{"formula": "Ni", "sg": "Fm-3m", "case": "(111) surface, 4.0 Å film", "xc": "PW91", "net magnetization [μB per atom]": 0.69}
{"formula": "LiScNCl", "sg": "R3m", "xc": "PET-MAD-S 1.6 (machine-learned potential)", "K0 [GPa]": 75}
{"formula": "Mn₃In", "sg": "P-6m2, #187", "xc": "GGA-PBEsol", "remark": "doubtful", "net magnetization [μB per atom]": 1.04, "experiment": "Mn3In (gamma-brass (D8_2) type, I-43m): saturation moment per atom 0.038 μB (77 K)"}
{"formula": "MnPd₂Li", "sg": "Fm-3m, #225", "xc": "r²SCAN", "DOS near EF (about ±0.2 eV) [states/eV per atom]": 0.217, "mean Fermi speed [10⁵ m/s]": 9.151, "DOS spin polarization near EF [%]": -4.15, "largest single-site spin moment (m_max) [μ_B]": 4.058}
{"formula": "Sb2SeTe2", "case": "As substituting for Te (6-fold site) in a sheet, 25% As", "xc": "GGA-PBEsol", "out-of-plane distance between the outermost atoms [Å]": 7.156, "mean distance between the dopant and its 6 nearest neighbours [Å]": 2.959, "per-atom area change ΔA/A0 [%]": -3.315}
{"formula": "ordered Sc₀.₆In₀.₄N", "sg": "C2/m, #12", "case": "neutral N vacancy (next to 3 In and 3 Sc), 30-atom cell", "xc": "GGA-PBEsol", "mean outward relaxation of the nearest neighbours around the defect [Å]": 0.039, "maximum change in position of a host atom [Å]": 0.139}
{"formula": "La₄Ag₈Mg₃In", "sg": "Pm-3m, #221", "xc": "GGA-PBE", "formation energy per atom [eV per atom]": -0.31}
{"formula": "Ag₁₂Sn₃Sb", "sg": "Pmm2, #25", "xc": "r²SCAN", "DOS near EF (about ±0.4 eV) [states/eV per atom]": 0.244}
{"formula": "InGaO₃", "sg": "Pna2₁, #33", "xc": "GGA-PBE", "formation energy per atom [eV per atom]": -1.64}
{"formula": "NbMn(10-10) surface", "sg": "R-3m, #166", "case": "5.2 Å film", "xc": "GGA-PBE", "remark": "doubtful", "γ_surf [J/m^2]": 1.67}
{"formula": "CoAuSi₂(010) surface", "sg": "Pmn2₁, #31", "case": "11.0 Å film", "xc": "PW91", "γ_surf [J/m^2]": 1.23}
{"formula": "TiIrO₄(100) surface", "sg": "Cmmm, #65", "case": "12.8 Å film", "xc": "LDA", "remark": "doubtful: it includes the strain energy of another functional's geometry", "γ_surf [J/m^2]": 1.71}